Calculations on S_O near the a-Al2O3/monolayer MoS2 interface (interface 1, depth 6.6 Å into a-Al2O3, 3 aluminum neighbors) with r2SCAN+rVV10 (remark: one site in one model; includes a wider rearrangement of the stack; the same calculation in HSE06 missed its lab check) yield an effective correlation energy U (charge +1) of -1.53 eV. With r2SCAN + T-matrix and Boltzmann transport, we obtain for arsenic in an interstitial position (As_i) in zinc-blende boron phosphide (space group F-43m, No. 216) (q = +1, n_def = 1 × 10²⁰ cm⁻³, no scattering by free carriers) (remark: this method missed its lab check on dopants that give free carriers) a lattice thermal conductivity at 200 K of 161 W/(m K), a lattice thermal conductivity at 400 K of 89.1 W/(m K) and a lattice thermal conductivity at 600 K of 67.3 W/(m K). With r2SCAN, we obtain for a Ga atom (neighbours O at 1.85, 1.85, 1.87 and 1.88 Å; nearest metal Ga at 2.85 Å; 2.23 Å from the defect) at an O vacancy (charge +2; the missing O was bonded to 3 Ga; nearest metals Ga at 2.2 Å, Ga at 2.5 Å, Ga at 2.5 Å, Ga at 3.0 Å and Ga at 3.6 Å) in amorphous Ga2O3 (remark: not checked against measurements; a learned potential made the glass; without the cell's charged background, about 0.2 eV higher per unit of positive charge; with the core hole its sign may differ) an initial-state Ga 1s binding-energy shift (relative to its element's mean in the defect-free film) of 0.66 eV and an initial-state Ga 1s binding-energy shift (relative to the same atom without the defect) of 0.58 eV. With rev-vdW-DF2, we obtain for the elementary step SiH3CH3* → CH3* + SiH3* on NiSi(111) (Ni/Si termination) precovered with 2.6 PF3 per nm² (slab cell with a surface area of 1.16 nm²) (remark: this method missed its lab check on clean surfaces' barriers; the clean surface was searched harder than the layer) an energy of the transition state less that on the clean surface, both relative to the gas of 0.18 eV.